[r²SCAN] amorphous Cu50Zr50 with one Cu atom replaced by La, averaged over sites (remark: not checked against measurements; a learned potential made the glass; only 1 site gave a value; sites were chosen for an easy hop of the host's atom): E_m (hop into adjacent Cu vacancy) = 0.21 eV